Calculated properties

| Crystal | Space group | Case | Method | Remark | Hole effective mass (harmonic mean over directions) [m0] |
|---|---|---|---|---|---|
| InTaP2O8 | C2/m, monoclinic | - | PBEsol | doubtful | 2.365 |
| moganite (SiO2) | - | -3% uniaxial strain along [100] | MGGAC | doubtful | 3.290 |
| CSe2 | R-3c, rhombohedral | at 1 GPa | LDA | - | 1.232 |
| BaPdO3 | P63/mmc | - | r2SCAN | - | 2.930 |
| Hf4SnS3Se7 | P3m1 | - | BEEF-vdW | doubtful: the gap is so narrow that the bands may be inverted | 0.273 |
| KNaZnCdSbP | P3m1 | - | r2SCAN+D3(BJ) | - | 0.151 |
| CsHBr2 | I4/mcm, tetragonal | - | HSE06 | doubtful | 1.393 |
| C10H6O2 | P-1, triclinic | at 0.5 GPa | r2SCAN+D3(BJ)-ATM | - | 1.539 |